Computed values

crystal	space group	functional	mean Ca Bader volume [Å³]	mean Sc Bader volume [Å³]	mean Sn Bader volume [Å³]
orthorhombic Sn₂ScCa	Amm2	r2SCAN	14.6	14.9	38.6